Simulation summary

calcite CaCO3
functional: an optimally tuned hybrid (PBE-based)
excess of the minimum direct energy gap over Eg as predicted by the optimally tuned hybrid: 0.26 eV
tuned fraction of short-range exact exchange: 36.4 %
quadratic spread of the Wannier function used to tune the functional: 1.61 Å²

orthorhombic PbMnGeO4 [Pnma]
functional: r2SCAN+U+rVV10
highest magnetic moment on any atom: 4.15 μ_B
net magnetization: 0.00 T
E(lowest non-FM order) − E(FM): -7.3 meV per magnetic atom

Ba3SrTi2Re2O12 [Pn-3m]
functional: r2SCANh
highest magnetic moment on any atom: 1.31 μ_B
net magnetization: 0.00 T
E(lowest non-FM order) − E(FM): -143 meV per magnetic atom

orthorhombic LaAsS [Pnma]
functional: r2SCAN+rVV10
G: 50 GPa
Young's modulus of elasticity: 124 GPa